Compound  System  Functional  Remark  Eb(H) referenced to H interstitial 4.6 Å inside a-Al2O3, bound > 0, EF = midgap of a-HfO2 [eV]
an O vacancy with added H near the interface of amorphous HfO2 on amorphous Al2O3  0.9 Å into the amorphous Al2O3 from interface 1  DFT-r2SCAN  one site in one model; a lower structure may be missing; not checked against measurements  0.98